DFT results

| formula | system | method | remark | result |
|---|---|---|---|---|
| amorphous Al2O3 surface with OH at an areal density of 7.2 nm⁻² | Si atom (bonded to 2 H, and to O of the surface) of intact adsorbed SiH2, coverage = 0.90/nm2 | r²SCAN ΔSCF on r²SCAN+rVV10 geometries | its lab check passed, but had no case like this; one small patch, and a learned potential made the glass; the surface is metastable, as it has a lower form; at best metastable, as a reacted form is lower; a bond of the surface opens | Si 2p3/2 BE (vs. E_vac of the adsorbate-free surface, one-point calibration to experiment) 105.11 eV |
| amorphous In-Ga oxide (In:Ga = 1:5) | O atom (bonded to 1 In and 2 Ga; 2.80 Å from the defect) at interstitial H (charge -1; as H on metal; nearest metals Ga at 1.5 Å, Ga at 2.5 Å, In at 2.5 Å, Ga at 3.0 Å and Ga at 3.2 Å) | LAK on r²SCAN geometries | such values missed their lab check; a learned potential made the glass; usually not the lowest form at this charge; includes a lasting rearrangement of the glass | oxygen-17 quadrupolar coupling C_Q 5.99 MHz |
| reaction HCl* → Cl* + H* on Al-terminated RuAl(100) precovered with 20.5 O per nm² | A = 1.07 nm² | optB88-vdW//rev-vdW-DF2 | not checked against measurements; the surface itself rearranges; the layer rearranges into a lower form than its reference; an adsorbed state may be short-lived; the layer has a lower arrangement that the search missed; may include a further rebuilding of the surface | surface reaction energy ΔE, each adsorbate in its own cell -1.45 eV |
| Cu_4 on bare Ge(100)-p(2×2) featuring buckled surface dimers, no passivation | energetically best arrangement flat on the substrate | r²SCAN+rVV10 | - | shortest intracluster Cu–Cu distance 2.39 Å; nearest-neighbor distance to a surface Ge atom 2.42 Å; cluster net charge from Bader analysis 0.42 e; sum of the Hirshfeld spin moments of the cluster atoms 0.0 μ_B; adhesion energy relative to the free cluster frozen in its supported geometry (positive = bound) 7.04 eV |
| SiCl2* → SiCl* + Cl* on Mo(321) | - | rev-vdW-DF2 | this method missed its lab check; no saddle, as the path falls straight to the products; a reactant or product has no intact minimum; further bonds break past the saddle | E_max(proposed path) − E(gas-phase reactant) -3.94 eV |
| amorphous In-Ga-Zn oxide (In:Ga:Zn = 1:3:6) | Ga atom (bonded to 4 O; 3.89 Å from the defect) at interstitial H (charge -1; as a hydroxyl; nearest metals Zn at 2.3 Å, Zn at 2.4 Å, Ga at 2.4 Å, Zn at 2.7 Å and Zn at 2.9 Å) | r2SCAN meta-GGA | not checked against measurements; a learned potential made the glass; metals trap two of the electrons, and in HSE06 such forms are almost never as stable as charge +1; without the cell's charged background, about 0.2 eV higher per unit of positive charge; with the core hole its sign may differ | Ga 1s BE shift (initial state only) vs. mean Ga BE of the defect-free film 0.16 eV; initial-state Ga 1s core-level binding energy shift relative to the same atom in the defect-free structure -0.12 eV |
| a-InGaZnO4 cooled at a rate of 270 × 10¹² K/s | O atom (of a hydroxyl; neighbours Ga at 1.93 Å (which has 4 O), In at 2.35 Å (6 O); H at 0.975 Å; 0.97 Å from the defect) at interstitial H (charge +1; as a hydroxyl; nearest metals Ga at 2.4 Å, In at 2.6 Å, In at 2.8 Å, Zn at 2.9 Å and Ga at 3.1 Å) | r2SCAN meta-GGA | such values missed their lab check; a learned potential made the glass | oxygen-17 quadrupolar coupling C_Q -6.08 MHz; quadrupolar asymmetry parameter ηQ 0.49 |
| dehydrated amorphous SiO2 with strained, exposed Si sites and 1.4 free OH/nm² | C atom (bonded to 3 H and O) of intact adsorbed Hf(MeCp)2Me(OMe), coverage = 0.69/nm2 | HSE06 ΔSCF on r²SCAN+rVV10 geometries | its lab check passed, but had no case like this; one small patch, and a learned potential made the glass; the surface is metastable, as it has a lower form | C 1s BE (vs. E_vac of the adsorbate-free surface, one-point calibration to experiment) 291.96 eV |
| aqueous-phase Si–O bond scission by HF + H3O⁺ in the SiO2 model cluster Si(OSiH3)2(OCH3)-OSiH3 | associative mechanism, 3 additional explicit waters, preformed etchant complex at 1 mol/L | LC-ωPBE-D3(BJ)/SMD//B3LYP-D4 | this method missed its lab check | G(reactant complex) − G(separated reactants) at 25 °C 21.3 kJ mol⁻¹; Gibbs activation energy ΔG‡ of TS1 measured from the separate reactants (3 H transfers with formation of the Si-F bond, 25 °C) 67.0 kJ mol⁻¹; ΔG for forming the first intermediate, an adduct, from the separate reactants at 25 °C 28.4 kJ mol⁻¹; ΔG‡ of TS2 (2 H transfers) measured from the separated reactants at 25 °C 50.7 kJ mol⁻¹; ΔG(separated reactants → adduct Int2) at 25 °C 44.3 kJ mol⁻¹; Gibbs free energy of TS3 (Si-O bond cleavage) relative to the separated reactants at 25 °C 46.1 kJ mol⁻¹ |
| near-interfacial V_O in an amorphous Al2O3/InGaZnO4 bilayer, both layers amorphous | 5.1 Å into the amorphous Al2O3 from interface 2, total charge +1, reaction: H in the O vacancy → the vacancy + H on a nearby anion | r²SCAN + transition-state theory with a kT/h prefactor | one path at one site in one model; not checked against measurements | lg(kf/s⁻¹), ZPE-corrected, at 125 °C -11.6; lg(kf/s⁻¹), ZPE-corrected, at 400 °C -1.3; log10 of the backward rate constant in s⁻¹, including ZPE correction, at 125 °C 10.2; log10 of the backward rate constant in s⁻¹, including ZPE correction, at 400 °C 11.5 |
| a regular Hf-O bond near the interface of amorphous HfO2 on amorphous In2O3 | 2.0 Å into the amorphous HfO2 from interface 1, total charge 0, reaction: Hf-O + H2 → Hf-H + H-O | RPBE | one path at one site in one model; an end point may not be fully relaxed; not checked against measurements | Ea (forward) 1.61 eV |
| CH2CH2CH2C/Ir(211) adsorption system | - | rev-vdW-DF2 | - | minimum adsorbate–surface C–Ir distance 2.01 Å; minimum adsorbate–surface H–Ir distance 1.98 Å; longest C–C bond in the adsorbed species 1.54 Å; C–H bond length in the adsorbate 1.17 Å |
| Ru65O35 with an amorphous structure | melt-quench model | r²SCAN on PBEsol geometries | not fully relaxed; a learned potential made the glass | approximate Ru share of the PDOS at EF 92 %; approximate O share of the PDOS at EF 8 % |
| gas-phase ion-pair formation e⁻ + TiCpMe → TiMe⁺ + Cp⁻ + e⁻ | - | CCSD(T)//ωB97X-D3(BJ) | not checked against measurements | thermochemical reaction threshold ΔE(0 K) 9.23 eV |
| wurtzite ZnO:Y with 8.33% cation-site substitution and 4.17% of cation sites vacant for charge compensation | zero external stress, random alloy modelled by one Zn42Y4O48 SQS | r2SCAN meta-GGA | not checked against measurements | longitudinal acoustic velocity along c (open circuit) 5.89 km s⁻¹ |
| reaction Rh(Me-amd)(CO)2(g) + 4 H2O(g) → Rh(s) + 2 CO2(g) + 2 HCN(g) + 2 CO(g) + 15/2 H2(g) | Me-amd: N,N'-dimethylacetamidinate | optB88-vdW//rev-vdW-DF2 | this method missed its lab check, putting depositions too far uphill | ΔE_elec of reaction 6.35 eV; ΔG_rxn (200 °C, each gas at 1 bar) -0.35 eV; ΔG_rxn (300 °C, each gas at 1 bar) -1.40 eV; ΔG_rxn (400 °C, each gas at 1 bar) -2.47 eV |